With LDA, we obtain for a thin (110)-oriented layer of PtCo2 (film thickness ~7 Å, {100}-oriented with respect to the parent cubic axes) a vacuum work function of 5.41 eV.
Calculations on the neutral V_As defect (site 1 of 2) in rhombohedral Al7P5As2 [R3m, rhombohedral] (56-atom cell, chemical potentials of the pure elements) with LAK (remark: doubtful: it includes the strain energy of another functional's geometry) yield a defect formation enthalpy ΔH_f of 4.35 eV.
With r2SCAN+D3(BJ)+SOC, we obtain for the neutral V_Ge defect in hexagonal Ir6YGe3Si [P-6m2, hexagonal] (33-atom cell, chemical potentials of the pure elements) (remark: doubtful: it includes the strain energy of another functional's geometry) a defect formation enthalpy ΔH_f of 3.40 eV.
With MACE-MPA-0 (machine-learned potential), we obtain for monoclinic Ga2Cs2As2O [C2/m, monoclinic] a formation energy of -0.87 eV per atom.
Calculations on the (100) surface plane of tetragonal GaCo3 [I4/mmm, tetragonal] (5.4 Å slab) with r2SCAN yield a surface energy of 1.92 J/m^2.
With PBEsol, we obtain for hexagonal Zn3PdY3Ge2 [P-62m, hexagonal] a volume of 19.0 Å³/atom.
Calculations on the neutral V_Sr defect (5-fold site) in monoclinic In2Sr3As4 [C2/m, monoclinic] (27-atom supercell) with PBEsol (remark: doubtful) yield a net spin magnetisation per cell of 0.203 μ_B and a maximum local spin moment of 0.037 μ_B.
With LDA, we obtain for In substituting for Sn in Ga2SnBi2 [I4/mmm] (1 in 5) (remark: doubtful: it includes the strain energy of another functional's geometry) a substitution energy E_sub of -0.09 eV.